- Y5AgIn4 (P4/mmm), (110) surface, 10.0 Å film: HSE theoretical energy gap 0.00 eV
- Ca3La4 (I4/mmm), (101) surface, 11.1 Å film: HSE (remark: doubtful: it includes the strain energy of another functional's geometry) surface formation energy 0.67 J/m²
- NbAg3 (Fm-3m): PET-OMAD-S (machine-learned potential) arithmetic mean of the Voigt and Reuss shear moduli 31.06 GPa, aggregate Young's modulus Y (VRH) 86.79 GPa, mixing energy relative to Nb and Ag in the Im-3m structure 305.5 meV per atom, Voigt-Reuss-Hill Poisson ratio ν_VRH 0.397
- In3BAs2Sb2 (Cm), (010) surface, 6.3 Å film: HSE theoretical energy gap 0.64 eV